First-principles data

Task: estimate the r2SCAN+rVV10 result for a free-standing (101) film of 6 cation layers cut from tetragonal (P42/nmc) ZrO2 (indexed on a 3.6 × 3.6 × 5.2 Å cell, bare, doped with 2 Al for Zr and 1 O vacancy per 45 Å² cell, dopants in the outermost cation layer) (remark: not checked against measurements).
Answer: solution energy (taking up corundum and giving off monoclinic ZrO2) 0.650 eV per Al and change on doping in the vacuum-level step (face near the dopants minus far face) 0.08 eV

Task: estimate the PBEsol on r2SCAN+rVV10 geometries result for a free-standing (100) film of 6 cation layers cut from polar orthorhombic (Pca21) HfO2 (polar axis c, 1×2 cell, bare, doped with 1 Al for Hf and 1 interstitial H per 51 Å² cell, dopants in the middle layers) (remark: not checked against measurements; the doped film is only metastable).
Answer: solution energy (taking up corundum and H2O and giving off monoclinic HfO2) 0.481 eV per Al and magnitude of the change on doping in the vacuum-level step 0.09 eV